Calculations on manganese at the tin position (Mn_Sn) (site 3 of 4) in trigonal ordered Sn0.5Ge0.5 in P3m1 (1-in-16 replacement) with DFT (LDA) (remark: doubtful: the moment doesn't fit the electron count, so bands are partly filled on this k-mesh) yield a theoretical E_LUMO − E_HOMO of 0.000 eV.
With PBE+D3(BJ), we obtain for rhombohedral GaBAs2 in R3m a theoretical E_LUMO − E_HOMO of 0.132 eV.
Calculations on rhombohedral InBNP in R3m with rev-vdW-DF2 yield a theoretical E_LUMO − E_HOMO of 0.000 eV.
With DFT (PBEsol), we obtain for trigonal Al2NP in P3m1 ((0001) biaxial strain ε∥ = -0.5%, ordered-cell indexing) a theoretical E_LUMO − E_HOMO of 0.000 eV.